| Formula | Space group | Functional | Result |
|---|---|---|---|
| Ba5Sb2O2 | P4/mmm, #123 | HSE06 with spin–orbit coupling | undoped Seebeck coefficient with scattering by density of states (300 K) 103 μV/K |
| RbBaFeH6 | F-43m | DFT (r2SCAN) | volume 14 Å³ per atom |
| Ca2YW2O12As | I41/a, #88 | DFT (r2SCAN) | electron Frohlich coupling 5.13; electron polaron binding 284 meV; electron polaron mass 12 m_e |
| Y-Mn-Ni compound YMnNi2 | R-3m, #166 | r2SCAN with spin–orbit coupling | orbital moments (spins along [−0.12 −0.25 1], Mn) 0.019 μB; orbital moments (spins along [−0.12 −0.25 1], Ni) 0.004 μB; orbital moments (spins along a, Mn) 0.010 μB |
| scandium gold aluminum germanide Sc3AuAl3Ge2 | P-62m, #189 | DFT (r2SCAN) | quadrupole coupling size (Au) 101 MHz; highest NQR line (Au) 50.4 MHz |
| Ta-Nb-Co compound Ta4Nb3Co6 | R-3m, #166 | r2SCAN with spin–orbit coupling | orbital moments (spins along [2 1 −2], Co) 0.066 μB |
| barium aluminum phosphide Ba3AlP3 | Cmce, #64 | HSE06 with spin–orbit coupling | undoped conductivity over relaxation time (a, 600 K) 8.6e-06 ×10¹⁸ per Ω m s; undoped conductivity over relaxation time (b, 600 K) 2.1e-05 ×10¹⁸ per Ω m s; undoped conductivity over relaxation time (c, 600 K) 2.6e-05 ×10¹⁸ per Ω m s |
| Sc2MnFe3 | P63/mmc | r2SCAN with spin–orbit coupling | orbital moments (spins along c, Mn) 0.002 μB; orbital moments (spins along c, Fe) 0.050 μB; orbital moments (spins along a, Mn) 0.008 μB; orbital moments (spins along a, Fe) 0.042 μB |